Na$_{2}$AlCrO$_{4}$ (P2/m) by r²SCAN+U → E$_{form}$ -2.56 eV per atom
Ta$_{2}$Pd (Fmmm) by r2SCAN meta-GGA → E$_{form}$ -0.23 eV per atom
La$_{2}$Pd$_{3}$Cu$_{2}$ (Cmcm) by r2SCAN meta-GGA → E$_{form}$ -0.58 eV per atom
C$_{28}$H$_{26}$N$_{4}$NiS$_{4}$ (P$\bar{1}$) by r²SCAN+rVV10 → E$_{form}$ -0.01 eV per atom
Nb3Cu2 (I4/mmm) by r2SCAN meta-GGA → E$_{form}$ 0.04 eV per atom
Sm$_{3}$Os$_{2}$O$_{10}$ (P$\bar{1}$) by r2SCAN meta-GGA → E$_{form}$ -2.50 eV per atom
ScHfSn4 (Amm2) by r2SCAN meta-GGA → E$_{form}$ -0.35 eV per atom
Ce$_{2}$Y$_{2}$CI$_{5}$ (C2/m) by r²SCAN+rVV10 → E$_{form}$ -1.30 eV per atom
Fe$_{2}$IrPt$_{9}$ (P4/mmm) by r2SCAN meta-GGA → E$_{form}$ -0.16 eV per atom
AcMn$_{3}$Ga$_{4}$O$_{12}$ (Im$\bar{3}$) by r²SCAN+U → E$_{form}$ -2.32 eV per atom
ordered SrPd$_{2}$As$_{0.5}$P$_{1.5}$ (P$\bar{4}$m2) by r2SCAN meta-GGA → E$_{form}$ -0.84 eV per atom
t-LiFeO$_{2}$ (Pna2$_{1}$) by r²SCAN+U → E$_{form}$ -1.94 eV per atom [measured: LiFeO2 (cubic, Fm-3m): formation enthalpy -769 kJ/mol (298 K)]
K2NpI4Cl2 (C2/m) by r²SCAN+U → E$_{form}$ -1.66 eV per atom
Ag$_{2}$MnHCl$_{6}$ (Pnnm) by r²SCAN+U → E$_{form}$ -0.83 eV per atom
La$_{3}$CuGa$_{3}$ (C2/m) by r2SCAN meta-GGA → E$_{form}$ -0.59 eV per atom
NaFeSe2 (C2/c) by r2SCAN meta-GGA → E$_{form}$ -0.79 eV per atom
PuGa (Immm) by r2SCAN meta-GGA → E$_{form}$ -0.51 eV per atom
Ba2Au2P (C2/m) by r²SCAN+rVV10 → E$_{form}$ -0.89 eV per atom
C12H28O4P2S4 (P-1) by r²SCAN+rVV10 → E$_{form}$ -0.37 eV per atom
Li$_{2}$SbBS$_{4}$ (Pmn2$_{1}$) by r2SCAN meta-GGA → E$_{form}$ -0.80 eV per atom
TiMnRu$_{2}$ (P4/mmm) by r2SCAN meta-GGA → E$_{form}$ -0.45 eV per atom
LaPd$_{2}$AlSn (P4/nmm) by r2SCAN meta-GGA → E$_{form}$ -0.87 eV per atom
Ca$_{2}$AuZn (P2$_{1}$/m) by r2SCAN meta-GGA → E$_{form}$ -0.56 eV per atom
orthorhombic (NO2)RuF6 (Cmmm, No. 65) by r²SCAN+rVV10 → E$_{form}$ -1.47 eV per atom
Ag$_{6}$In (R$\bar{3}$) by r2SCAN meta-GGA → E$_{form}$ 0.01 eV per atom
Al$_{2}$SeS$_{2}$ (C2/m) by r²SCAN+rVV10 → E$_{form}$ -1.12 eV per atom
Mg$_{12}$In$_{5}$Ga$_{2}$ (C2/m) by r2SCAN meta-GGA → E$_{form}$ -0.07 eV per atom
CoAsO2Cl (P21/m) by r²SCAN+U → E$_{form}$ -1.19 eV per atom
B2 ThAs by r2SCAN meta-GGA → E$_{form}$ -1.25 eV per atom
Ca$_{2}$RhSb$_{2}$ (C2/m) by r²SCAN+rVV10 → E$_{form}$ -0.95 eV per atom
WIr (P4/mmm) by r2SCAN meta-GGA → E$_{form}$ -0.29 eV per atom
Cu2ZnSe3 (Cc) by r2SCAN meta-GGA → E$_{form}$ -0.38 eV per atom